| compound | system | method | remark | Rh 3d5/2 BE (vs. EF, one-point calibration to experiment) [eV] | Rh 3d5/2 core-level shift with respect to the substrate line [eV] | Rh 3d5/2 BE shift from the substrate line (initial-state part only) [eV] | final-state contribution to the Rh 3d5/2 core-level shift relative to the substrate peak [eV] |
|---|---|---|---|---|---|---|---|
| clean Rh(111) | surface Rh atom (bonded to 9 Rh, and to C of the adsorbate; 0.1 Å above the adsorbate-free surface's top heavy atom; one of 2 alike) beside intact adsorbed CpH, adsorption density 1.01 nm⁻² | r2SCAN ΔSCF on r2SCAN+rVV10 geometries | its lab check passed, but had no case like this | 306.92 | -0.30 | -0.49 | 0.19 |